First-principles data

When rhombohedral In3AlN3Sb [R3m] is calculated with DFT-PBEsol, the lowest optical-branch frequency at the BZ center (negative for an imaginary mode) is 22.50 cm^-1.

We ran MS2 on ScAgNiSn [F-43m] and found that its calculated electronic band gap is 0.00 eV.

We ran DFT-PBEsol on cubic KNa2P [Fm-3m] (remark: without LO-TO splitting) and found that its maximum zone-center phonon frequency (no LO-TO splitting) is 168 cm^-1.

When orthorhombic ZrPtGa2 [Cmcm] is calculated with DFT-PBEsol, the Debye characteristic temperature from elastic data is 322.9 K.